First-principles data

When Na2Ti5B12 in R-3m, no. 166 is calculated with r2SCAN+rVV10, the density is 3.67 g cm⁻³, the E_compound − E_competing phases is 56 meV per atom, the energy of cohesion is 6.25 eV per atom and the DOS at EF is 0.15 per eV per atom.
When HfTaCuAl3 in R3m, no. 160 is calculated with r²SCAN, the density is 8.94 g cm⁻³, the E_compound − E_competing phases is 5 meV per atom, the energy of cohesion is 5.29 eV per atom and the DOS at EF is 0.40 per eV per atom.